Relaxed structures from a DFT study of these cases:
- an O vacancy with added H near the interface of amorphous La2O3 on amorphous HfO2
- an O vacancy near the interface of amorphous La2O3 on amorphous HfO2

They can include metastable forms and reference structures, such as a clean host or a free molecule. Learned potentials proposed many of the starting structures, and made any amorphous part.

A periodic cell (HHf40La36O134, net moment 1 μB), relaxed in r2SCAN:
211
Lattice="11 0 0 0 11 0 0 0 24.8596" pbc="T T T"
La 1.984 9.153 0.106
O 4.434 6.189 0.303
O 8.291 2.215 0.371
La 1.239 4.7 0.36
Hf 9.682 7.11 0.389
O 0.601 7.35 0.912
La 7.617 10.569 0.937
O 0.719 10.815 0.88
La 4.367 1.977 1.111
O 0.329 3.018 1.525
La 7.565 4.377 1.491
O 8.868 8.526 1.465
O 5.917 8.6 1.596
O 9.5 5.622 1.754
O 2.907 8.556 2.081
O 6.009 0.624 2.27
O 3.699 3.836 2.363
La 4.035 6.043 2.858
La 0.751 0.797 2.971
O 3.243 0.86 3.122
O 6.368 5.735 3.067
La 4.559 9.812 3.241
O 9.471 0.161 3.39
La 7.688 7.729 3.435
La 0.809 7.97 3.372
O 8.138 3.484 3.56
La 10.585 4.278 3.695
O 1.571 5.862 3.789
La 7.557 1.243 4.025
O 0.953 2.582 4.55
La 3.434 2.798 4.532
O 9.729 7.857 4.473
O 6.606 9.444 4.53
O 1.101 10.042 4.497
O 4.275 4.954 5.049
O 3.871 8.187 4.976
O 5.741 2.265 5.266
La 6.589 4.514 5.311
La 9.866 10.087 5.697
O 7.319 6.67 5.827
O 9.989 4.373 5.885
O 8.485 0.934 6.209
La 2.603 6.399 6.332
La 2.645 10.482 6.256
O 0.678 7.683 6.489
La 9.603 6.574 6.625
La 5.661 8.229 6.555
O 2.813 1.929 6.743
La 0.462 2.629 6.911
O 5.057 10.457 7.13
O 0.555 10.88 7.211
La 6.546 1.228 7.416
O 1.656 4.559 7.641
O 9.11 8.839 7.648
O 3.064 8.699 7.841
O 6.453 3.546 7.92
O 4.332 5.843 7.886
La 3.895 3.504 8.252
La 0.644 8.833 8.54
O 9.603 6.038 8.946
O 5.906 8.117 9.102
O 0.468 2.402 9.319
La 4.357 9.966 9.398
O 7.4 0.239 9.514
O 4.475 1.383 9.529
La 7.681 4.831 9.541
La 8.045 8.929 9.684
La 0.565 4.952 9.912
La 3.98 6.609 9.984
O 1.699 7.086 10.004
O 2.081 10.322 10.004
La 9.697 0.984 10.153
O 2.877 4.063 10.358
O 10.232 9.599 10.405
O 9.029 3.327 10.522
La 2.127 1.454 10.673
O 5.859 4.127 11.1
La 6.138 1.804 11.272
O 3.905 8.57 11.563
O 7.84 5.931 11.725
La 1.3 8.836 11.766
O 8.353 1.156 12.11
O 0.094 1.364 12.169
O 3.852 1.651 12.342
O 10.791 7.051 12.329
O 7.597 9.524 12.277
O 0.916 4.611 12.414
O 4.401 5.888 12.36
La 9.589 3.24 12.849
La 3.141 3.908 12.776
Hf 6.354 5.16 12.82
La 8.672 7.664 13.047
O 2.044 10.721 13.181
O 7.168 3.297 13.306
Hf 4.222 7.699 13.334
O 6.015 0.759 13.587
O 2.212 7.464 13.579
Hf 8.022 10.935 13.585
O 6.226 7.207 13.658
Hf 0.729 6.134 13.805
Hf 3.862 0.379 13.987
O 9.852 9.85 14.021
Hf 0.415 0.57 14.068
O 4.395 9.442 14.412
O 9.576 1.498 14.489
O 5.233 4.384 14.49
O 1.306 2.261 14.649
O 10.588 4.533 14.734
O 7.875 5.806 14.775
Hf 6.268 2.446 14.924
O 2.375 5.007 14.89
O 4.178 2.027 15.035
O 10.294 7.213 14.988
O 7.639 8.988 15.384
O 4.454 7.038 15.474
O 7.496 0.771 15.654
Hf 6.567 7.126 15.734
O 2.71 10.918 15.873
O 8.098 3.317 16.011
Hf 1.11 3.691 16.006
Hf 9.713 8.905 16.012
Hf 4.12 4.899 16.111
Hf 9.353 5.439 16.112
O 10.946 10.912 16.07
O 5.127 0.046 16.436
Hf 3.933 9.135 16.404
Hf 9.327 1.374 16.571
O 5.496 2.975 16.866
O 2.918 3.419 16.872
O 0.368 5.658 16.9
O 8.611 7.181 16.977
Hf 6.831 10.261 16.994
O 2.234 8.351 17.143
Hf 3.743 1.515 17.15
O 10.696 2.797 17.197
O 5.934 5.586 17.23
O 5.752 8.47 17.191
O 8.841 10.42 17.439
Hf 1.383 10.336 17.537
O 3.325 6.028 17.633
O 10.845 8.755 17.664
Hf 7.178 3.58 17.815
O 8.764 4.886 18.031
O 1.826 1.355 18.077
O 8.098 1.825 18.237
Hf 1.42 6.676 18.238
O 3.498 10.325 18.228
O 6.208 10.428 18.932
O 1.414 4.502 19.011
Hf 4.814 6.258 18.951
O 4.569 1.73 19.141
Hf 0.553 2.607 19.219
Hf 8.998 6.476 19.227
O 8.447 8.388 19.203
Hf 9.948 9.939 19.277
O 1.04 10.054 19.539
O 10.223 0.973 19.658
O 10.906 6.946 19.665
O 7.019 3.427 19.844
O 4.46 4.559 19.817
O 6.924 6.02 19.896
Hf 4.412 10.841 19.926
H 6.971 5.016 19.965
O 2.815 6.696 20.042
O 5.048 7.888 20.128
Hf 6.797 8.923 20.211
O 9.891 3.386 20.307
Hf 8.478 1.819 20.422
Hf 5.241 2.843 20.801
Hf 2.448 4.705 20.786
O 8.323 10.566 20.764
O 1.718 2.638 20.864
O 3.188 9.623 21.128
O 9.137 5.919 21.323
O 10.356 9.101 21.278
O 5.693 10.082 21.408
O 0.688 5.225 21.534
Hf 1.24 9.929 21.477
O 4.09 1.091 21.665
O 6.71 1.7 21.655
Hf 3.693 7.667 21.831
O 7.564 7.969 21.803
O 3.728 3.536 22.019
Hf 10.875 7.03 22
Hf 10.135 4.051 22.275
O 6.123 4.261 22.287
O 9.118 2.18 22.424
Hf 7.368 5.976 22.481
O 1.591 8.132 22.451
O 3.034 5.884 22.553
Hf 8.626 9.535 22.591
O 1.115 0.455 22.676
O 5.411 6.707 22.724
Hf 2.474 2.043 22.818
Hf 4.991 10.754 23.157
O 0.656 3.141 23.384
O 8.409 4.407 23.382
O 9.771 8.094 23.433
Hf 7.266 2.59 23.506
Hf 4.521 4.804 23.608
O 10.639 5.745 23.698
O 4.141 8.846 23.654
O 6.718 9.455 23.841
O 9.077 10.773 23.987
O 3.367 0.61 24.149
O 6.067 1.013 24.226
O 3.09 3.424 24.372
O 7.452 6.642 24.454
La 10.498 1.444 24.581
Hf 5.716 7.766 24.664
O 5.87 3.658 24.761

A periodic cell (HHf40La36O134, charge -1), relaxed in r2SCAN:
211
Lattice="11 0 0 0 11 0 0 0 24.8596" pbc="T T T"
La 1.987 9.123 0.098
O 8.236 2.127 0.306
La 1.266 4.703 0.25
O 4.457 6.095 0.386
Hf 9.659 7.084 0.366
O 0.583 7.331 0.879
La 7.606 10.534 0.865
O 0.74 10.818 0.876
La 4.359 1.914 1.078
La 7.58 4.305 1.444
O 8.882 8.523 1.444
O 0.307 3.027 1.494
O 5.93 8.546 1.643
O 9.454 5.646 1.779
O 2.918 8.498 2.083
O 6.005 0.575 2.206
O 3.76 3.752 2.385
La 4.052 5.974 2.87
La 0.773 0.781 2.964
O 3.261 0.806 3.138
O 6.397 5.672 3.073
La 4.569 9.759 3.239
La 0.807 7.939 3.336
O 9.513 0.142 3.419
La 7.71 7.68 3.402
O 8.164 3.412 3.52
La 10.605 4.247 3.656
O 1.594 5.849 3.797
La 7.561 1.177 3.999
O 0.985 2.566 4.545
La 3.475 2.747 4.544
O 9.742 7.836 4.472
O 6.635 9.413 4.521
O 1.121 9.998 4.475
O 3.901 8.174 5.011
O 4.3 4.91 5.07
O 5.783 2.225 5.261
La 6.638 4.476 5.274
La 9.884 10.057 5.684
O 7.336 6.634 5.823
O 9.992 4.351 5.855
O 8.482 0.895 6.19
La 2.662 10.453 6.238
La 2.618 6.384 6.331
O 0.69 7.664 6.511
La 9.622 6.547 6.62
La 5.711 8.224 6.555
O 2.835 1.919 6.761
La 0.487 2.618 6.909
O 5.079 10.454 7.129
O 0.578 10.86 7.183
La 6.576 1.222 7.42
O 1.661 4.547 7.648
O 9.098 8.818 7.656
O 6.474 3.534 7.938
O 4.326 5.844 7.911
O 3.055 8.715 7.855
La 3.912 3.502 8.272
La 0.653 8.835 8.548
O 9.62 6.018 8.942
O 5.913 8.139 9.102
O 0.461 2.388 9.327
La 4.358 9.986 9.392
O 7.426 0.257 9.545
O 4.488 1.39 9.548
La 7.691 4.84 9.558
La 8.055 8.935 9.698
La 0.565 4.942 9.934
La 3.973 6.631 9.994
O 1.697 7.099 10.022
O 2.082 10.349 10.017
La 9.699 1.009 10.225
O 2.868 4.025 10.38
O 10.236 9.628 10.408
O 9.074 3.39 10.587
La 2.136 1.478 10.704
O 5.857 4.143 11.104
La 6.142 1.819 11.306
O 3.918 8.608 11.565
O 7.757 6.048 11.681
La 1.288 8.896 11.782
O 8.359 1.204 12.178
O 0.096 1.381 12.233
O 10.779 7.109 12.34
O 7.641 9.586 12.325
O 3.876 1.649 12.358
O 0.936 4.67 12.428
O 4.378 5.912 12.364
La 3.133 3.912 12.834
Hf 6.335 5.2 12.817
La 9.595 3.257 12.925
La 8.663 7.703 13.072
O 2.048 10.759 13.221
O 7.156 3.352 13.311
Hf 4.212 7.733 13.331
O 6.036 0.785 13.626
O 2.205 7.54 13.579
O 6.205 7.233 13.681
Hf 8.037 10.982 13.664
Hf 0.733 6.199 13.813
Hf 3.884 0.381 14.009
O 9.917 9.912 14.088
Hf 0.436 0.617 14.156
O 4.404 9.45 14.433
O 5.203 4.432 14.506
O 9.58 1.518 14.585
O 1.32 2.346 14.626
O 10.588 4.606 14.72
O 7.921 5.869 14.754
Hf 6.265 2.507 14.944
O 2.372 5.101 14.892
O 4.164 2.042 15.029
O 10.311 7.288 15.014
O 7.676 9.068 15.354
O 4.419 7.073 15.488
O 7.47 0.86 15.727
Hf 6.575 7.141 15.744
O 2.692 10.906 15.898
O 8.095 3.373 15.998
Hf 1.111 3.773 15.996
Hf 9.709 8.983 16.025
Hf 9.388 5.51 16.126
O 10.966 0.045 16.201
Hf 4.104 5.013 16.152
Hf 3.938 9.074 16.426
O 5.087 0.049 16.456
Hf 9.284 1.467 16.703
O 2.906 3.484 16.848
O 5.477 2.998 16.851
O 0.391 5.705 16.884
O 8.609 7.248 16.98
Hf 6.811 10.287 17.001
Hf 3.761 1.573 17.133
O 5.982 5.592 17.119
O 2.174 8.367 17.112
O 5.796 8.5 17.126
O 10.701 2.894 17.174
Hf 1.451 10.348 17.549
O 8.797 10.491 17.454
O 10.822 8.955 17.706
Hf 7.121 3.739 17.796
O 3.438 6.11 17.788
O 8.801 4.922 18.028
O 1.883 1.372 18.066
Hf 1.454 6.609 18.34
O 3.484 10.213 18.26
O 7.947 2.014 18.404
O 1.313 4.554 19.012
O 6.249 10.301 18.951
O 10.209 0.96 19.104
O 4.621 1.592 19.066
Hf 0.613 2.656 19.173
Hf 4.963 5.892 19.179
Hf 8.893 6.515 19.219
O 8.476 8.505 19.228
Hf 9.916 9.913 19.335
O 3.888 4.189 19.526
O 6.313 4.139 19.558
O 6.895 6.563 19.618
O 10.816 7.01 19.646
O 1.009 10.175 19.577
Hf 4.468 10.74 19.916
O 4.753 7.842 19.998
Hf 6.637 8.58 20.093
O 9.952 3.244 20.33
O 2.394 6.738 20.251
Hf 8.61 1.689 20.4
Hf 5.089 2.886 20.618
O 8.543 10.702 20.82
O 1.724 2.61 20.857
Hf 2.418 4.718 20.873
H 4.391 5.79 21.038
O 6.804 1.969 21.287
O 9.041 5.829 21.288
O 10.37 9.085 21.284
O 3.243 9.597 21.271
O 5.795 9.968 21.372
O 0.562 5.156 21.486
Hf 1.283 9.885 21.506
O 4.128 1.044 21.607
Hf 3.624 7.481 21.811
O 7.497 7.914 21.784
Hf 10.859 6.993 21.933
O 3.745 3.523 22.035
Hf 10.105 4.008 22.295
O 6.136 4.259 22.327
O 9.105 2.115 22.446
O 1.519 8.115 22.531
Hf 8.557 9.484 22.54
Hf 7.368 5.944 22.557
O 1.095 0.426 22.655
Hf 2.496 1.988 22.793
O 2.864 5.806 22.815
O 5.394 6.658 22.829
Hf 4.937 10.596 23.077
O 9.632 7.955 23.342
Hf 7.225 2.57 23.393
O 0.653 3.096 23.357
O 8.407 4.36 23.448
Hf 4.525 4.754 23.63
O 10.626 5.695 23.686
O 4.116 8.748 23.717
O 6.686 9.38 23.854
O 6.082 0.954 23.961
O 9.135 10.634 23.97
O 3.36 0.526 24.101
O 3.084 3.32 24.372
O 7.436 6.582 24.524
La 10.47 1.413 24.57
Hf 5.672 7.701 24.716
O 5.846 3.567 24.764

A periodic cell (HHf40La36O134, charge +1), relaxed in r2SCAN:
211
Lattice="11 0 0 0 11 0 0 0 24.8596" pbc="T T T"
La 1.858 9.108 0.057
O 4.516 6.135 0.324
Hf 9.568 7.118 0.343
O 8.312 2.289 0.54
La 1.056 4.793 0.509
O 0.562 10.748 0.84
O 0.501 7.333 0.881
La 7.62 10.516 0.999
La 4.424 1.898 1.099
O 0.315 2.914 1.531
La 7.341 4.396 1.504
O 8.793 8.508 1.486
O 9.428 5.516 1.609
O 5.878 8.582 1.598
O 2.824 8.561 2.026
O 6.011 0.519 2.304
O 4.5 3.713 2.458
La 4.069 6.006 2.864
La 0.755 0.703 2.959
O 3.229 0.847 3.041
O 1.553 5.535 2.976
O 6.389 5.83 3.153
La 4.518 9.75 3.21
La 0.87 7.817 3.349
O 9.437 0.129 3.405
La 7.7 7.744 3.484
O 8.045 3.499 3.574
La 10.476 4.12 3.606
La 7.521 1.234 4.042
O 9.799 7.758 4.429
O 1.137 9.935 4.448
O 0.965 2.501 4.509
La 3.473 2.744 4.506
O 6.575 9.432 4.575
O 3.881 8.018 4.866
O 4.154 4.941 5.065
O 5.733 2.254 5.334
La 6.523 4.519 5.304
La 9.887 10.046 5.667
O 10.089 4.345 5.836
O 7.334 6.643 5.866
O 8.504 0.887 6.195
La 2.655 10.457 6.239
La 2.708 6.397 6.505
O 0.723 7.573 6.46
La 5.682 8.23 6.542
La 9.633 6.509 6.616
O 2.841 1.88 6.703
La 0.505 2.608 6.883
O 5.06 10.434 7.132
O 0.591 10.82 7.157
La 6.586 1.192 7.437
O 9.17 8.805 7.634
O 1.709 4.508 7.669
O 3.111 8.617 7.778
O 6.487 3.481 7.986
O 4.421 5.754 7.962
La 3.92 3.426 8.283
La 0.651 8.791 8.521
O 9.628 6.009 8.938
O 5.942 8.1 9.097
O 0.484 2.343 9.301
La 4.384 9.93 9.395
O 7.419 0.194 9.526
O 4.482 1.338 9.549
La 7.689 4.828 9.554
La 8.085 8.901 9.678
La 0.576 4.904 9.913
La 4.016 6.563 10.038
O 1.733 7.048 9.975
O 2.111 10.278 9.961
La 9.692 0.984 10.178
O 2.874 3.989 10.387
O 10.269 9.599 10.376
O 9.079 3.347 10.527
La 2.123 1.409 10.688
O 5.854 4.132 11.112
La 6.127 1.8 11.291
O 3.923 8.558 11.565
O 7.852 5.916 11.759
La 1.321 8.834 11.754
O 8.342 1.178 12.129
O 0.084 1.359 12.195
O 3.848 1.633 12.349
O 10.793 7.101 12.346
O 7.64 9.537 12.313
O 0.912 4.648 12.419
O 4.385 5.881 12.385
La 3.115 3.889 12.797
Hf 6.344 5.152 12.833
La 9.583 3.261 12.856
La 8.667 7.667 13.084
O 2.025 10.72 13.201
O 7.162 3.303 13.33
Hf 4.222 7.701 13.346
O 6.011 0.765 13.596
O 2.214 7.492 13.588
Hf 8.018 10.968 13.618
O 6.223 7.2 13.669
Hf 0.725 6.17 13.816
Hf 3.858 0.373 13.987
Hf 0.397 0.586 14.104
O 9.86 9.892 14.117
O 4.405 9.447 14.421
O 9.567 1.532 14.522
O 5.217 4.385 14.501
O 1.334 2.283 14.61
O 10.573 4.563 14.724
O 7.883 5.832 14.824
O 2.371 5.032 14.888
Hf 6.267 2.461 14.953
O 10.298 7.245 15.017
O 4.172 2.005 15.056
O 7.634 8.981 15.432
O 4.447 7.061 15.484
O 7.474 0.783 15.665
Hf 6.554 7.128 15.744
O 2.709 10.888 15.896
O 8.049 3.34 16.049
Hf 1.107 3.709 15.959
Hf 9.701 8.931 16.047
Hf 4.108 4.894 16.129
Hf 9.364 5.434 16.148
O 10.976 0.05 16.181
Hf 3.942 9.102 16.407
O 5.117 0.027 16.493
Hf 9.272 1.457 16.623
O 5.433 3.02 16.878
O 2.885 3.433 16.881
O 0.372 5.673 16.899
O 8.66 7.202 17.028
Hf 6.827 10.261 17.045
Hf 3.742 1.525 17.154
O 10.67 2.911 17.169
O 5.919 5.592 17.22
O 2.207 8.377 17.155
O 5.745 8.451 17.222
O 8.83 10.476 17.427
Hf 1.429 10.348 17.533
O 3.32 6.05 17.632
O 10.828 8.943 17.721
Hf 7.094 3.661 17.864
O 1.831 1.377 18.056
O 8.716 4.906 18.053
O 7.945 1.844 18.2
Hf 1.401 6.634 18.292
O 3.468 10.298 18.251
Hf 4.812 6.324 18.938
O 1.412 4.554 19.033
O 6.251 10.333 18.998
O 4.587 1.661 19.128
O 10.133 1.062 19.233
Hf 0.558 2.659 19.164
Hf 8.874 6.55 19.182
O 8.448 8.532 19.185
Hf 9.84 10.023 19.325
O 10.838 6.992 19.647
O 0.931 10.27 19.551
O 6.828 6.547 19.723
O 6.969 3.372 19.855
O 4.46 4.615 19.867
Hf 4.451 10.74 19.93
O 4.772 8.06 20.002
O 2.743 6.689 20.072
Hf 6.71 8.669 20.195
O 9.908 3.388 20.26
Hf 8.444 1.885 20.352
Hf 5.2 2.745 20.765
Hf 2.421 4.726 20.835
O 8.424 10.754 20.777
O 1.678 2.664 20.861
O 10.317 9.156 21.25
O 3.14 9.681 21.184
H 5.429 5.039 21.269
O 9.072 5.911 21.253
Hf 1.204 9.966 21.471
O 5.726 9.956 21.452
O 4.112 1.042 21.626
O 0.67 5.305 21.579
O 6.69 1.745 21.704
Hf 3.643 7.712 21.813
O 7.719 8.019 21.806
O 5.914 4.594 21.995
Hf 10.762 7.09 21.962
O 3.713 3.48 22.051
Hf 10.081 4.071 22.227
O 9.207 2.182 22.355
O 1.531 8.127 22.41
O 3.094 5.887 22.546
Hf 7.374 6.045 22.467
O 5.445 6.94 22.635
Hf 8.577 9.671 22.582
O 1.036 0.47 22.678
Hf 2.404 2.081 22.84
Hf 4.945 10.737 23.142
O 8.221 4.298 23.172
O 0.622 3.186 23.395
O 9.831 8.359 23.519
Hf 7.439 2.316 23.598
O 10.384 5.822 23.624
Hf 4.425 4.752 23.696
O 4.075 8.884 23.709
O 8.68 0.177 23.835
O 6.736 9.414 23.858
O 3.307 0.661 24.091
O 6.022 0.914 24.306
O 5.923 3.573 24.444
O 7.447 6.642 24.428
O 3.032 3.494 24.479
La 10.514 1.45 24.589
Hf 5.693 7.804 24.631

A periodic cell (HHf40La36O134, charge -1), relaxed in r2SCAN:
211
Lattice="11 0 0 0 11 0 0 0 24.8596" pbc="T T T"
La 1.99 9.14 0.071
O 8.266 2.128 0.349
La 1.23 4.703 0.256
Hf 9.659 7.111 0.346
O 4.428 6.126 0.359
O 0.598 7.34 0.841
La 7.614 10.55 0.894
O 0.719 10.808 0.864
La 4.367 1.927 1.081
La 7.592 4.343 1.445
O 0.319 3.024 1.481
O 8.906 8.53 1.464
O 5.936 8.569 1.647
O 9.502 5.638 1.742
O 2.907 8.544 2.06
O 6.013 0.59 2.257
O 3.755 3.77 2.38
La 4.04 5.987 2.854
La 0.769 0.781 2.955
O 3.253 0.819 3.129
O 6.391 5.695 3.061
La 4.57 9.777 3.242
La 0.785 7.958 3.297
O 9.508 0.146 3.418
La 7.705 7.7 3.414
O 8.167 3.449 3.526
La 10.611 4.262 3.658
O 1.583 5.871 3.76
La 7.574 1.212 4.008
O 0.983 2.571 4.533
La 3.471 2.754 4.536
O 9.743 7.837 4.472
O 6.636 9.419 4.538
O 1.112 10.002 4.471
O 3.897 8.188 5.006
O 4.288 4.925 5.054
O 5.78 2.243 5.267
La 6.619 4.495 5.269
La 9.881 10.06 5.687
O 7.332 6.643 5.82
O 10.008 4.36 5.856
O 8.493 0.912 6.202
La 2.657 10.448 6.237
La 2.616 6.394 6.328
O 0.685 7.66 6.522
La 9.618 6.551 6.623
La 5.704 8.229 6.558
O 2.829 1.914 6.747
La 0.484 2.616 6.901
O 5.073 10.454 7.134
O 0.576 10.858 7.186
La 6.572 1.222 7.42
O 1.663 4.544 7.638
O 9.097 8.821 7.656
O 4.324 5.838 7.902
O 3.06 8.703 7.852
O 6.464 3.529 7.952
La 3.903 3.497 8.264
La 0.65 8.832 8.552
O 9.612 6.02 8.945
O 5.915 8.124 9.109
O 0.471 2.386 9.319
La 4.358 9.974 9.396
O 7.415 0.243 9.536
O 4.474 1.381 9.55
La 7.686 4.835 9.564
La 8.055 8.93 9.703
La 0.564 4.938 9.923
La 3.97 6.618 9.993
O 1.694 7.089 10.019
O 2.085 10.333 10.018
La 9.698 0.999 10.198
O 2.873 4.047 10.369
O 10.237 9.622 10.406
O 9.07 3.365 10.551
La 2.13 1.462 10.702
O 5.868 4.125 11.121
La 6.134 1.806 11.303
O 3.911 8.586 11.569
O 7.809 5.98 11.724
La 1.298 8.868 11.786
O 8.355 1.188 12.152
O 0.09 1.366 12.212
O 7.633 9.559 12.322
O 3.858 1.657 12.358
O 0.921 4.651 12.422
O 4.395 5.899 12.361
O 10.783 7.098 12.351
La 3.133 3.918 12.817
Hf 6.349 5.174 12.837
La 9.6 3.25 12.889
La 8.662 7.684 13.092
O 2.037 10.744 13.209
O 7.171 3.324 13.339
Hf 4.22 7.71 13.339
O 6.021 0.776 13.605
O 2.211 7.501 13.588
Hf 8.037 10.975 13.643
O 6.216 7.211 13.679
Hf 0.722 6.174 13.824
Hf 3.87 0.385 14.002
Hf 0.417 0.598 14.138
O 9.888 9.895 14.1
O 4.404 9.45 14.414
O 5.207 4.406 14.502
O 9.586 1.529 14.559
O 1.33 2.308 14.62
O 10.573 4.569 14.72
O 7.893 5.835 14.788
O 2.371 5.053 14.893
O 4.173 2.025 15.048
Hf 6.266 2.478 14.958
O 10.301 7.252 15.016
O 7.667 8.998 15.393
O 4.444 7.072 15.488
O 7.488 0.809 15.668
Hf 6.561 7.124 15.759
O 2.699 10.891 15.884
Hf 1.12 3.734 15.981
Hf 9.71 8.935 16.045
O 8.053 3.371 16.064
Hf 9.349 5.418 16.146
O 10.976 0.012 16.188
Hf 4.122 4.923 16.17
Hf 3.948 9.098 16.402
O 5.107 0.043 16.453
Hf 9.281 1.449 16.691
O 5.441 3.008 16.87
O 2.901 3.436 16.87
O 0.361 5.673 16.878
O 8.626 7.181 17.015
Hf 6.824 10.287 17.02
O 2.197 8.383 17.123
Hf 3.76 1.529 17.172
O 10.673 2.914 17.156
O 5.929 5.577 17.191
O 5.781 8.496 17.161
O 8.825 10.431 17.419
Hf 1.437 10.341 17.537
O 3.31 6.082 17.654
O 10.841 8.901 17.731
Hf 7.07 3.696 17.869
O 1.842 1.369 18.04
O 8.75 4.881 18.065
O 7.885 1.835 18.198
O 3.475 10.293 18.233
Hf 1.389 6.648 18.269
O 1.384 4.512 18.986
O 6.279 10.34 18.969
O 10.12 1.027 19.059
O 4.624 1.601 19.116
Hf 4.757 6.242 19.094
Hf 0.573 2.634 19.153
Hf 8.848 6.503 19.215
O 8.469 8.495 19.208
Hf 9.855 9.991 19.324
O 4.332 4.343 19.59
O 6.789 6.529 19.608
O 10.808 6.94 19.649
O 0.946 10.258 19.565
O 7.011 3.433 19.861
O 4.709 8.163 19.877
Hf 4.466 10.699 19.931
O 2.611 6.677 20.065
Hf 6.666 8.616 20.107
Hf 8.418 1.844 20.329
O 9.935 3.264 20.303
Hf 5.216 2.814 20.724
O 1.734 2.612 20.818
Hf 2.44 4.681 20.786
O 8.498 10.753 20.774
H 4.624 6.106 20.973
O 10.331 9.095 21.247
O 9.034 5.814 21.286
O 3.186 9.634 21.253
O 5.794 9.946 21.415
O 0.639 5.182 21.488
Hf 1.238 9.905 21.481
O 4.12 1.039 21.625
O 6.705 1.683 21.608
Hf 3.664 7.547 21.799
O 7.538 7.906 21.773
Hf 10.82 7.003 21.923
O 3.745 3.523 21.997
Hf 10.099 4.021 22.263
O 6.126 4.255 22.294
O 9.079 2.18 22.404
O 1.521 8.083 22.426
Hf 8.537 9.537 22.515
Hf 7.366 5.935 22.564
O 1.086 0.432 22.656
O 2.948 5.834 22.669
Hf 2.493 2.002 22.78
O 5.426 6.687 22.855
Hf 4.975 10.662 23.111
O 0.648 3.11 23.336
O 9.657 8.031 23.352
Hf 7.242 2.543 23.464
O 8.4 4.365 23.462
Hf 4.517 4.771 23.611
O 10.605 5.721 23.652
O 4.133 8.794 23.694
O 6.709 9.394 23.858
O 9.093 10.698 23.942
O 3.35 0.559 24.103
O 6.048 0.951 24.17
O 3.082 3.359 24.349
La 10.482 1.418 24.546
O 7.454 6.605 24.533
Hf 5.684 7.727 24.712
O 5.853 3.604 24.76
